Simulation summary

- Ga3InSe4 in P3m1, no. 156: revTPSS theoretical smallest direct gap 0.860 eV